Simulation summary

compound; method; relative energy (starting structure = 0) [eV]
Si: silicon with 1 C, 1 N and 2 H added, and 1 Si removed, in charge state −1, structure aae5ee; PBEsol; -1.08
SiO2: α-quartz with 2 O removed, structure 2c0060; PBEsol; -0.02
HfO2: polar orthorhombic HfO2 with 1 La and 1 Zr added, and 2 Hf and 1 O removed, in charge state −2, structure 04679a; DFT-r2SCAN; -0.46
InP: the InP(110) surface with 1 Cl, 1 S and 2 H added, structure d870d7; PBEsol; -0.95
Ge: the Ge(001) surface with 1 O, 2 P and 2 H added, structure bfe1fb; PBEsol; 0.02